Computed values

- bare Ru(0001), reaction Ru(C6H6)(chd) → Ru(chd)* + C6H6* (Ru(C6H6)(chd) = (benzene)(1,3-cyclohexadiene)ruthenium) at a full inhibitor layer of aniline (bound by aniline → C6H6N* + ½ H2; 1.9 per nm²), 1.57 nm² cell: optB88-vdW//r2SCAN+rVV10 (remark: not checked against measurements; a higher saddle may lie on the way; from a constrained structure, not a true saddle; the inhibitors move aside, over an unknown barrier; the top may be a constrained point on the way into the layer) energy of the transition state with respect to the separated reactants -0.12 eV, transition-state energy difference between the inhibited and uninhibited surfaces (inhibited − uninhibited, each at its best site) 2.27 eV
- Si-OH/Ge-H-terminated Si0.5Ge0.5(100), every dimer having OH on its Si and H on its Ge, on alternate sides of the row, MoCl5 adsorbed on a full inhibitor layer of (dimethylamino)trimethylsilane (bound by SiMe3(NMe2) + H* → SiC3H9* + C2H7N; 3.3 per nm²), slab cell with a surface area of 1.22 nm²: transition-state theory on optB88-vdW//r2SCAN+rVV10 (remark: not checked against measurements; one random arrangement of the alloy; with estimated vibrations) Arrhenius activation energy of molecular desorption at 400 °C 0.75 eV, log10 of the molecular desorption rate constant in s⁻¹ at 250 °C 9.3, log10 of the molecular desorption rate constant in s⁻¹ at 400 °C 10.9, log10 of the molecular desorption rate constant in s⁻¹ at 550 °C 11.9